* Rb12U5IBr36 (P-1, no. 2): r²SCAN+U (remark: the magnetic order is undecided) net magnetic moment 0.1 μB/atom
* Zr3In (Pm-3n, no. 223): r2SCAN net magnetic moment 0.0 μB/atom
* Pt7RhO15Cl (R3, no. 146): B3LYP net magnetic moment 0.0 μB/atom
* K8Mg7InOF23 (P4mm, no. 99): r²SCAN+rVV10 net magnetic moment 0.0 μB/atom
* GdBi11Ge12Te36 (P3, no. 143): r²SCAN+rVV10 (remark: the magnetic order is undecided) net magnetic moment 0.1 μB/atom
* Co2ScAl3O8 (R-3m, no. 166): r²SCAN+U net magnetic moment 0.0 μB/atom
* Ca4HfN4 (P-1, no. 2): r2SCAN net magnetic moment 0.0 μB/atom
* Mg2SeS (Pnma, no. 62): SCAN net magnetic moment 0.0 μB/atom